{"compound": "ScNiP (100)", "space_group": "Pnma", "system": "t_film = 12.5 Å", "method": "LDA", "calculated energy gap [eV]": 0.00}
{"compound": "CrAs2", "space_group": "Cmc21", "system": "(010) surface, 11.3 Å film", "method": "HSE06", "calculated energy gap [eV]": 0.00}
{"compound": "Ni2AuZn (100)", "space_group": "Pmmn", "system": "t_film = 10.6 Å", "method": "GAM", "calculated energy gap [eV]": 0.00}
{"compound": "ScPt2Si2", "space_group": "P4/nmm", "system": "(100) surface, 11.6 Å film", "method": "GGA-PBEsol", "calculated energy gap [eV]": 0.00}